Task: estimate the r2SCAN meta-GGA result for Si_P-doped InAlP2 (P-4m2) at 6.25% site fraction, 1.4×10²¹ Si/cm³ (chemically ordered alloy, periodic neutral impurities, r2SCAN lattice of the undoped host, spin-orbit coupling neglected) (remark: not checked against measurements).
Answer: Γ→Z conduction valley energy at fraction 0.21 relative to the conduction band edge (undoped host) 0.133 eV, doping-induced change in the separation from the CB minimum of the conduction valley at 0.21 along Γ→Z 0.009 eV, height of the R conduction valley above the conduction band minimum, undoped host 0.264 eV and change on doping in the energy of the conduction valley at R relative to the band edge 0.015 eV